* Hf2ZnIn (space group P4/mmm), (110) surface, 8.5 Å film: r2SCAN+SOC work function 3.98 eV
* IrLaGe, (001) film, ca. 10 Å thick, in the ordered crystal's own setting: DFT-LDA work function 3.73 eV
* (11-20) Pt<sub>2</sub>LaSrP<sub>2</sub> surface (space group P-3m1, #164), film thickness 4.1 Å: HISS work function 3.56 eV
* (001) Ga<sub>2</sub>Pd<sub>8</sub>Ge surface (space group Immm, #71), film thickness 11.4 Å: DFT (PBEsol) work function 4.87 eV
* (110) MnCrVGe surface (space group F-43m, #216), film thickness 8.1 Å: r2SCAN meta-GGA (remark: doubtful) work function 4.63 eV
* (101) Ga<sub>3</sub>PdIr<sub>2</sub> surface (space group P4/mmm, #123), film thickness 5.6 Å: r2SCAN+SOC work function 4.36 eV
* (110) CrNb surface (space group Pm-3m, #221), film thickness 4.3 Å: rVV10 work function 4.61 eV
* Ba2Ag2CoO2Se2 (space group I4/mmm), (100) surface, 6.0 Å film: DFT-LDA work function 3.61 eV
* AlPtCa, (100) film, roughly 7 Å in thickness, outermost Al sites occupied by Si: DFT (PBEsol) work function 4.11 eV
* (110) CuAu<sub>4</sub> surface (space group I4/mmm, #139), film thickness 8.1 Å: r2SCAN+D4 work function 4.99 eV
* (010) PdAg<sub>2</sub>O<sub>2</sub> surface (space group Immm, #71), film thickness 6.7 Å: r2SCAN meta-GGA work function 4.82 eV
* (10-10) NbZr<sub>2</sub>CN<sub>2</sub> surface (space group P-3m1, #164), film thickness 11.1 Å: HSE06 hybrid DFT work function 3.35 eV
* TiGa2 (space group I41/amd), (001) surface, 18.1 Å film: r2SCAN meta-GGA work function 4.09 eV
* YSc4Ir5 (space group P4/mmm), (110) surface, 9.1 Å film: r2SCAN+rVV10 work function 4.14 eV
* (10-10) Co<sub>3</sub>Si<sub>2</sub> surface (space group P-3m1, #164), film thickness 9.7 Å: r2SCAN meta-GGA work function 4.63 eV
* (100) Co<sub>2</sub>CaSi<sub>2</sub>N surface (space group I4/mmm, #139), film thickness 3.7 Å: r2SCAN+rVV10 work function 3.99 eV